## amorphous InGaZnO4 of low density (5.24 g/cm³), O atom (bonded to 2 In, 1 Ga and 1 Zn at 1.93 to 2.39 Å), defect-free, quenched sample 1
r2SCAN results
remark: such values missed their lab check; a learned potential made the glass
¹⁷O quadrupolar coupling constant C_Q: 2.63 MHz
asymmetry parameter η of the electric field gradient tensor: 0.61